With HSE06-D3(BJ)//r2SCAN+rVV10, we obtain for the reaction N-H* + Sb(NMe2)3 → N-Sb(NMe2)2* + HNMe2 (first ligand exchange) on β-Si3N4(0001) bearing 6.0 NH2 groups and 6.0 NH groups per nm² (lateral cell area of 1.50 nm²) (remark: not checked against measurements; includes a rearrangement after desorption) a desorption energy E_des (gaseous product) of -0.48 eV.

Calculations on the etch step (*Si)SiBr3 + Br(g) → *Si• + SiBr4(g) (Br• breaking the last Si-Si back bond; once the site has reacted with 2 HBr) on Si(111) with a full layer of H, one on each top Si atom (A = 1.15 nm² per surface cell) with r2SCAN+rVV10 (remark: not checked against measurements; the path was followed in a higher electronic state) yield a desorption energy of the product molecule of 0.37 eV.

With rev-vdW-DF2//r2SCAN+rVV10, we obtain for the reaction O-H* + VO(OiPr)3 → O-VO(OiPr)2* + iPrOH (first ligand exchange) on hydroxylated monoclinic HfO2(-111), with 2.3 terminal OH and 2.3 bridging OH per nm² (1.31 nm² cell) (remark: not checked against measurements; includes a rearrangement after desorption) a desorption energy E_des (gaseous product) of -0.27 eV.

With rev-vdW-DF2//r2SCAN+rVV10, we obtain for the etch step (*O)2Si(OH)2 + H2O(g) + H2O(g) → (*O)Si(OH)3 + *OH + H2O(g) (H2O breaking the Si-O back bond, with a second H2O as the proton's relay; once the site has reacted with 1 H2O) on amorphous SiO2 with 1.4 free OH per nm² (at the Si that starts bonded to O at 1.61, O at 1.62, O at 1.63 and O at 1.63 Å, whose 1.63 Å bond breaks, 1.45 nm² cell) (remark: not checked against measurements; a better way to the gas may need less; one patch of a glass that a learned potential made; one site of one small amorphous model; the surface is metastable, as it has a lower form) a desorption energy E_des of the volatile product of 0.45 eV.

Calculations on the reaction O-H* + Mn(EtCp)2 → O-Mn(EtCp)* + EtCpH (first ligand exchange) on hydroxylated (0001) surface of α-Al2O3 with a bridging OH density of 15.3 nm⁻² (lateral cell area of 1.37 nm²) with HSE06-D3(BJ)//r2SCAN+rVV10 (remark: not checked against measurements) yield a desorption energy E_des (gaseous product) of 0.89 eV.

With RPBE//r2SCAN+rVV10, we obtain for the etch step *Zn + *SH + HCl(g) → *Zn-Cl + H2S(g) (HCl turning SH into H2S; once the site has reacted with 1 HCl) on zinc-blende-structure ZnS(110), clean (A = 1.22 nm² per surface cell) (remark: not checked against measurements; a better way to the gas may need less; the product is barely a minimum) a desorption energy of the product molecule of -0.47 eV.

With rev-vdW-DF2//r2SCAN+rVV10, we obtain for the etch step (*Ge)2(*GeH)Ge(SH) + HF(g) + HF(g) → (*Ge)(*GeH)GeF(SH) + *GeH + HF(g) (HF breaking the Ge-Ge back bond, with a second HF as the proton's relay) on Ge(100)-(2×1):H,SH in which every dimer carries one SH and one H and every SH sits on the same side of the row (site Ge, bonds at the start: S 2.26 Å, Ge 2.45 Å, Ge 2.46 Å, Ge 2.50 Å, 1.28 nm² cell) (remark: not checked against measurements; a better way to the gas may need less) a desorption energy of the product molecule of 0.45 eV.

Calculations on the reaction NH2* + H2O2 → OOH* + NH3 (surface group's replacement) on GaN(10-10) terminated by Ga–NH2 and N–H groups (one per surface Ga and N, respectively) (lateral cell size 0.99 nm²) with r2SCAN+rVV10 (remark: not checked against measurements; includes a rearrangement after desorption) yield a desorption energy of the gaseous byproduct of -0.40 eV.

Calculations on the etch step *Co + *F → CoF(g) (the Co is an adatom, and takes F from the terrace) on (0001) surface of cobalt carrying 1.2 F per nm² on the terrace (A = 0.84 nm² per surface cell) with r2SCAN+rVV10 (remark: not checked against measurements; its electronic state is in doubt; the open-shell product is less sure) yield a desorption energy of the gaseous product relative to its most stable adsorbed state found of 4.03 eV.